DFT results

MS2 predicts that SnGe14C [P3m1] has an electronic DOS in a window of about ±0.4 eV centered on the Fermi energy of 0.079 states/eV per atom. HSE gives the (1 0 0) face of In2TeS4 [I4/m] (10.9 Å thick film) a computed band gap Eg of 2.4 eV.